## Pr12Ni6Tl (space group Im-3)
r²SCAN results
energy of formation: -0.25 eV/atom

## Y5Pt3 (space group I4/mcm)
r²SCAN results
energy of formation: -1.05 eV/atom

## LaYbTiN3 (space group C2/c)
r²SCAN results
energy of formation: -1.64 eV/atom

## CoMnN2 (space group I-42d)
r²SCAN results
largest atomic moment: 2.22 μB
magnetisation: 0.00 T
size of the spin polarisation at Fermi level: 97 %